We ran r²SCAN on HSE06 geometries on a complex of Fe on the Ga site and B on the Ga site in α-gallium nitride (charge +1, spin 3, about C1 symmetry, nucleus: Ga with 4 N at 1.93 to 1.95 Å, 5.5 Å from the atom with the most spin) (remark: a state with opposed spins is lower; not HSE06's ground state) and found that its ⁶⁹Ga quadrupole coupling constant is 12.2 MHz and its N↑ − N↓ in the atom's Voronoi cell is -0.006 electrons.